Calculations on Sn migration by the interstitial mechanism in beta-Ga2O3 (space group C2/m) (path: the lowest for long-range travel along one line, charge +2) with DFT (PBEsol) (remark: not checked against measurements) yield a migration barrier of 1.04 eV.
With ωB97M-V//ωB97X-D3(BJ), we obtain for the gas-phase abstraction Ir(EtCp)(cod) + H → Ir(cyclo[CH2CH2CHCHCH2CHCHCH])(EtCp) + H2 (cod: 1,5-cyclooctadiene) (remark: this method missed its lab check on transition metals' reaction enthalpies) a reaction enthalpy at 298 K of -47.1 kJ/mol, a Gibbs energy of reaction at 100 °C and 1 bar of -56.9 kJ/mol, a Gibbs energy of reaction at 200 °C and 1 bar of -60.0 kJ/mol, a Gibbs energy of reaction at 300 °C and 1 bar of -63.2 kJ/mol and a Gibbs energy of reaction at 400 °C and 1 bar of -66.5 kJ/mol.
Calculations on the gas-phase dissociative ionization e⁻ + HfH(NMe2)2 → Hf(NMe2)2 + H⁺ + 2 e⁻ with r²SCAN-D4//ωB97X-D3(BJ) (remark: not checked against measurements) yield a thermochemical threshold energy at 0 K of 16.93 eV.
With LAK on r²SCAN geometries, we obtain for an In atom (neighbours O at 2.09, 2.11, 2.17, 2.18 and 2.24 Å; nearest metal Ga at 3.10 Å; 2.15 Å from the defect) at an O vacancy (charge +1; the missing O was bonded to 1 In and 2 Ga; nearest metals Ga at 1.8 Å, Ga at 2.0 Å, In at 2.1 Å, Ga at 3.6 Å and Ga at 3.6 Å) in amorphous oxide of In and Ga in the atomic ratio 1:5 (remark: a learned potential made the glass; this form is never the stable one in HSE06) a net s spin on the atom (in its PAW sphere) of 0.015 electrons, a net p spin on the atom (in its PAW sphere) of 0.014 electrons and a net d spin on the atom (in its PAW sphere) of 0.008 electrons.
Calculations on the second transition state in the aqueous cleavage of the Si-Br bond of SiH(SiH3)2-Br (a cluster model of silicon after a halogen's etch) by HF2⁻ (3 further explicit waters, etchant at 1 mol/L, associative path; at this point: Si-Br breaks) with B3LYP-D4/C-PCM yield a Si-Br distance (bond to the leaving group) of 2.572 Å and a magnitude of the imaginary frequency of 74 cm-1.
Calculations on gaseous Al(iBu)2 (name: diisobutylaluminium) with ωB97M-V//ωB97X-D3(BJ) yield a Al 3p share of the orbital emptied by vertical ionization of 44 %, a Al 3s share of the orbital emptied by vertical ionization of 24 %, a C 2p share of the orbital emptied by vertical ionization of 17 %, a H 1s share of the orbital emptied by vertical ionization of 4 %, a share of the orbital emptied by vertical ionization that lies outside the free atoms' occupied shells of 6 % and a root-mean-square radius of the orbital emptied by vertical ionization of 2.0 Å.
With ωB97M-V//ωB97X-D3(BJ), we obtain for gaseous Te(SMe)2 (name: bis(methanethiolato)tellurium) (remark: not checked against measurements) a vertical ionization energy of 8.26 eV, an adiabatic ionization energy of 7.91 eV, an adiabatic electron affinity of 1.02 eV and an anion vertical detachment energy of 2.30 eV.
Calculations on γ′-trinickel aluminide with r²SCAN+rVV10//rev-vdW-DF2 (remark: not checked against measurements) yield a harmonic free energy of formation at 200 °C of -0.413 eV/atom, a harmonic free energy of formation at 300 °C of -0.412 eV/atom and a harmonic free energy of formation at 400 °C of -0.410 eV/atom.
With PBEsol ΔSCF on r²SCAN+rVV10 geometries, we obtain for a surface Ru atom (bonded to 6 Al and 4 Ru, and to O and Mo of the adsorbate; 0.1 Å below the adsorbate-free surface's top heavy atom) beside reacted MoO2Cl2 (split into Cl2MoO (on Al and Ru) and O (on Al and Ru)) on bare RuAl (110) substrate (θ = 1.00 nm⁻²) (remark: its lab check passed, but had no case like this; its calibration, in a metal, may not carry over; other products may be lower) a core-level Ru 3d5/2 binding energy (from the Fermi level, calibrated to one measured line) of 279.47 eV.
With optB88-vdW//rev-vdW-DF2, we obtain for Ti(N(CH3)2)Cl2(ads) on TiN(100) (N/Ti termination) (remark: the same calculation in rev-vdW-DF2 missed its lab check) a formation energy (against Ti(s), CH4(g), NH3(g), HCl(g) and H2(g)) of -3.87 eV.
With r²SCAN with spin–orbit coupling + Boltzmann transport with a constant relaxation time, we obtain for intermetallic Ti3Rh5 (space group Pbam) (geometry optimized at the r²SCAN level, axis convention c < a < b) (remark: the same calculation in r2SCAN missed its lab check on Hall coefficients for a constant mean free path) an ordinary weak-field Hall coefficient at 295 K (negative if electron-like) (field along a) of 5.54 ×10⁻¹⁰ m³/C, an ordinary weak-field Hall coefficient at 295 K (negative if electron-like) (field along b) of 2.71 ×10⁻¹⁰ m³/C, an ordinary weak-field Hall coefficient at 295 K (negative if electron-like) (field along c) of 6.14 ×10⁻¹⁰ m³/C and an ordinary weak-field Hall coefficient at 295 K (negative if electron-like) (averaged over directions) of 4.79 ×10⁻¹⁰ m³/C.
Calculations on the reaction Si-CH3 + HCl → Si-Cl + CH4 of one molecule with one Si-CH3 bond in organosilicate glass (SiCOH) with CH3/Si = 1/3 (Si30C10O55H30 model) (one representative site, d(Si–C) = 1.84 Å, attacked Si bound to 3 O + 1 C, leaving C to 3 H + 1 Si, ∠Si–C–X = 107°, 113°, 114°) with r²SCAN+rVV10 (remark: not checked against measurements; the glass is a bond-switching model) yield an energy of the molecule beside the bond before it reacts (relative to the free gas and the empty glass) of -0.40 eV.